Calculated properties

1. deposition of solid Ru from gaseous RuO4 and HCOOH by RuO4 + 8 HCOOH → Ru + 8 CO2 + 4 H2 + 4 H2O, with all other species gaseous: ωB97M-V with measured sublimation enthalpies (remark: this method missed its lab check) ΔH(298 K) of reaction -10.34 eV
2. the reaction MoOF4(g) + 2 H2O(g) → Mo(s) + 3/2 O2(g) + 4 HF(g): ωB97M(2) with measured sublimation enthalpies (remark: the same calculation in ωB97M-V missed its lab check) ΔH(298 K) of reaction 7.55 eV
3. the reaction Rh(CH2CHCH2)(CO)2(g) + 5/2 HCHO(g) → Rh(s) + CH3CHCH2(g) + 9/2 CO(g) + 2 H2(g): ωB97M-V with measured sublimation enthalpies (remark: this method missed its lab check) ΔH(298 K) of reaction -0.41 eV
4. reaction Ir(EtCp)(chd)(g) + 13 (CH3)2NNH2(g) → Ir(s) + 13 CH3NCH2(g) + 13 HCN(g) + 43/2 H2(g), chd: 1,3-cyclohexadiene: ωB97M-V with measured sublimation enthalpies (remark: this method missed its lab check) ΔH(298 K) of reaction 18.06 eV